DFT results

[RPBE] intergranular diffusion of Al_i along the (112)[1-10] symmetric tilt CSL boundary (Σ = 3) in the CsCl-type phase of RuAl (remark: not checked against measurements): migration barrier (along [1-10]) = 0.41 eV, migration barrier (along [11-1]) = 0.80 eV
[PBEsol ΔSCF on r2SCAN+rVV10 geometries] clean (110) surface of InP, N atom (in C2H6N; bonded to 2 C, and to In of the surface) of the adsorbed product of the step SiMe3(NMe2) → SiMe3* + NMe2*, coverage 0.68 per nm² (remark: its lab check passed, but had no case like this; the product may have lower forms): core-level N 1s binding energy (from the vacuum level of the adsorbate-free surface, calibrated to one measured line) = 401.90 eV
[r2SCAN with semicore states] amorphous indium zinc oxide with an atomic In:Zn ratio of 1:1, O atom (bonded to 3 In and 1 Zn at 2.10 to 2.28 Å) (the higher in coupling of 2 such), defect-free, quenched sample 1 (remark: such values missed their lab check; a learned potential made the glass): quadrupole coupling C_Q of ¹⁷O = -2.21 MHz
[r2SCAN] LiPtGa2 (space group Fm-3m), r2SCAN structure: mean Fermi velocity = 12.0 ×10⁵ m/s